| formula | space group | method | result |
|---|---|---|---|
| VZn | P4/mmm | DFT-r2SCAN | interband part of Im ε(ω) at a photon energy of 3 eV 24; interband part of Im ε(ω) at a photon energy of 5 eV 7.9 |
| Ca₄Ag₂Au₅ | P2/m | DFT-r2SCAN | interband part of Im ε(ω) at a photon energy of 0.5 eV 59; interband part of Im ε(ω) at a photon energy of 0.75 eV 32; interband part of Im ε(ω) at a photon energy of 1 eV 20; interband part of Im ε(ω) at a photon energy of 1.25 eV 15; interband part of Im ε(ω) at a photon energy of 1.5 eV 15; interband part of Im ε(ω) at a photon energy of 2 eV 11 |